DFT results

At the harmonic transition-state theory on optB88-vdW//rev-vdW-DF2 level, the reaction Ir(MeCp)(cod)* + O* → Ir(cod)* + cyclo[C(CH3)CH(O)CHCHCH]* on Ir(100) (cod: 1,5-cyclooctadiene) (remark: the same calculation in rev-vdW-DF2 missed its lab check on barriers; the path may rise further; only an estimate, as no saddle converged) shows a base-10 logarithm of the per-site forward rate constant in s⁻¹ at 200 °C and unit coverages of 12.7, a base-10 logarithm of the per-site forward rate constant in s⁻¹ at 300 °C and unit coverages of 12.6, a base-10 logarithm of the per-site forward rate constant in s⁻¹ at 400 °C and unit coverages of 12.5 and a lg(k_rev/s⁻¹) at 300 °C, site-normalised, unit coverages of -14.4.